Formula; Symmetry; System; Functional; Remark; Result; measured
Al3PAsSb; #156; -; DFT-PBEsol; -; "calculated widest gap near the Fermi level 0.429 eV; calculated gap between filled and empty levels 0.429 eV"; -
yttrium hexaboride; #221; strontium on the yttrium site, 1 in 8; DFT (r2SCAN); doubtful: it includes the strain energy of another functional's geometry; substitution energy -0.48 eV; -
Ge2STe; #6; aluminum on the germanium site (2-fold site), under +0.8% of biaxial strain in the (001) plane (on the ordered crystal's own axes), 1 in 16; hybrid DFT (HSE06); doubtful; "net spin moment of the cell 0.000 μB; largest spin moment on one atom 0.000 μB"; -
sodium iron arsenide; #129; -; DFT-PBEsol; -; energy of formation -0.27 eV/atom; -
4H-metallic silver; #194; (0001) facet, 16.5 Å film; MS2; -; work function 4.51 eV; Ag (phase not stated): work function = 4.3 eV (average of many determinations)
GaAlO3; #148; (10-11) facet, 8.1 Å film; HSE06@PBE; -; ionization energy 8.62 eV; -
AgCuBr2; #160; -; DFT-PBE; -; "lattice constant a 4.173 Å; lattice constant c 21.44 Å"; -
wurtzite aluminum monophosphide; -; (10-10) facet, 6.7 Å film; PBE0@PBE; -; ionization energy 6.60 eV; -
Sc2YAlN4; Pmmm; -; SCAN; -; hole mass (harmonic mean over directions) 0.391 m_e; -
Ba2Sr2IrRhO8; #38; -; r2SCAN+rVV10; -; "density of states within about 0.4 eV of the Fermi level 0.315 states/eV per atom; spin polarisation near the Fermi level -53.96 %; largest spin moment on one atom 0.883 μB"; -
Hf5ZrN6; P2/m; C substituting for N (site 1 of 4), 8.33% C; DFT (r2SCAN); -; "lattice constant a 5.564 Å; lattice constant b 3.205 Å; lattice constant c 7.848 Å; mean distance from the doped site to its 6 nearest neighbours 2.247 Å; change in volume per atom 0.692 %"; -
ZrTiSe4; P2/m; -; r2SCAN+SOC; -; density of states within about 0.2 eV of the Fermi level 0.138 states/eV per atom; -
B1 baria; -; -; PBE+D3(BJ); -; hole mass (harmonic mean over directions) 1.029 m_e; -
4H-stannic sulfide; #186; freestanding sheet, 3 layers; PBEsol+D3; -; hole mass (harmonic mean over directions) 1.660 m_e; -
In2Ga3As4Sb; #160; (11-20) facet, 8.4 Å film; DFT (r2SCAN); -; surface energy 0.54 J/m2; -
MnP-type palladium monosilicide; -; (010) facet, 6.9 Å film; revPBE; -; density of states within about 0.2 eV of the Fermi level 0.367 states/eV per atom; -
CdZnSeTe; #160; (11-20) facet, 4.3 Å film; optB88-vdW; -; surface energy 0.34 J/m2; -
Hf3CN2; #10; oxygen on the nitrogen site (site 1 of 3), 1 in 8; DFT-PBEsol; -; substitution energy -1.22 eV; -
Ge5S7Se3; #156; chlorine on the sulfur site (site 6 of 7), 14.3% Cl; PBE+D3(BJ); -; "lattice constant a 3.487 Å; lattice constant c 29.43 Å; mean distance from the doped site to its 3 nearest neighbours 2.655 Å; change in volume per atom 2.087 %"; -
L12 Fe3Ni; -; -; WC; -; "density of states within about 0.2 eV of the Fermi level 1.340 states/eV per atom; spin polarisation near the Fermi level -37.48 %; largest spin moment on one atom 2.430 μB"; -
In2AlP3; P3m1; -; hybrid DFT (HSE06); -; "calculated widest gap near the Fermi level 1.880 eV; calculated gap between filled and empty levels 1.880 eV"; -
NbW; #67; (010) facet, 9.1 Å film; DFT-PBEsol; -; "mean distance to the nearest neighbour 2.720 Å; distance between the film's outermost nuclei 6.838 Å; shortest distance between two atoms 2.676 Å"; -
CoAg; #187; (11-20) facet, 5.3 Å film; DFT (r2SCAN); -; work function 4.22 eV; -
LiAg; #166; (10-10) facet, 6.8 Å film; PBE+D3(BJ); doubtful: it includes the strain energy of another functional's geometry; surface energy 1.01 J/m2; -
niobium(III) nitride; -; (10-10) surface slab, about 8 Å thick, with Ta for the outermost Nb; DFT-PBE; -; work function 3.96 eV; -
Te; Pm-3m; -; DFT-PBEsol; -; density of states within about 0.4 eV of the Fermi level 0.586 states/eV per atom; -
In4AlGaP6; #1; -; PET-OMAD-S (machine-learned potential); -; "shear modulus (Hill average) 33.12 GPa; Young's modulus (Hill average) 85.77 GPa; highest zone-centre vibration of the computed cell 412.7 cm⁻¹; energy of mixing from In2GaP3 and In2AlP3 in the Cm structure 0.453 meV/atom; Poisson's ratio (Hill average) 0.295; Vickers hardness (empirical estimate) 5.002 GPa"; -
Na2Li4CdCl8; #139; -; PBEsol+D3(BJ); -; calculated band gap 4.24 eV; -
TaVN2; #25; -; DFT (r2SCAN); -; volume 9.7 Å³/atom; -
C49 zirconium disilicide; -; -; DFT-PBE; -; density of states within about 0.4 eV of the Fermi level 0.254 states/eV per atom; -
ZnGeAs2; -; (110) film, about 8 Å thick, with Bi for the outermost As; DFT (LDA); doubtful: the gap is so narrow that the bands may be crossed or inverted; calculated smallest direct gap 0.576 eV; -
KAgO; #139; -; DFT-PBEsol; -; energy of formation -0.80 eV/atom; -